DFT results

WMoSe3Te (space group P2/m), sheet, 2 layers; PBE+D3(BJ); ionisation energy: 5.19 eV
Mg2Ti3O8 (space group C2/m), (100) surface, 4.9 Å film; GGA-PBEsol; ionisation energy: 5.40 eV
HfSnO4 (space group P21/m), (010) surface, 3.4 Å film; GGA-PBE; ionisation energy: 7.86 eV
4H-silicon carbide, (10-10) surface, hydrogen-terminated film, 10.7 Å thick; WC; ionisation energy: 4.97 eV
rock-salt tin(II) telluride (space group Fm-3m), (001) surface, slab thickness = 15.7 Å; LDA; ionisation energy: 4.43 eV
tetragonal KLi2PS4 (space group I-42m), (100) surface, slab thickness = 16.3 Å; GGA-PBE; ionisation energy: 5.81 eV
aluminum antimonide, (110) surface, slab thickness = 6.6 Å; HSE06; ionisation energy: 5.33 eV; vs experiment: ionisation energy = 5.22 eV (single crystal, (110) face, 2e+17 carriers per cm³, 300 K, p-type, photoemission threshold)
monoclinic indium monotelluride (space group C2/m), (010) surface, slab thickness = 4.5 Å; PBE+D3(BJ); ionisation energy: 5.09 eV
SnPb2S3 (space group I4/mmm), (110) surface, 11.9 Å film; r²SCAN; ionisation energy: 4.49 eV
orthorhombic NaSbSeTe (space group Pmn2_1), atomically thin sheet, 1-layer slab; PBE+D3(BJ); ionisation energy: 4.66 eV
monoclinic WMoTe4 (space group Cm), atomically thin sheet, 4-layer-thick film; r2SCAN+rVV10 (remark: doubtful); ionisation energy: 4.98 eV
tetragonal magnesium chromate (space group I4_1/amd), (110) surface, slab thickness = 4.7 Å; AM05 (remark: doubtful); ionisation energy: 7.37 eV